| crystal | case | functional | remark | result |
|---|---|---|---|---|
| Co at the Ir(111)/TiN(001) coincidence interface | 1 solute per 1.02 nm², 16:11 surface unit cell match, twist angle 4.3°, TiN strain 3.6% and 0.3% | r2SCAN | not checked against measurements; an idealized interface, with no sites tried inside the TiN | free-surface segregation energy, solute on the TiN fracture surface, referenced to a substitutional site in bulk iridium (negative if bound) 2.39 eV |
| Ta at the Σ7 (321)[-111] symmetric tilt grain boundary in fcc Ir | one solute atom per 0.83 nm² | r2SCAN | not checked against measurements | ΔE_seg,FS from substitutional bulk Ir, minimum-energy site on either fracture surface, negative if bound -0.33 eV |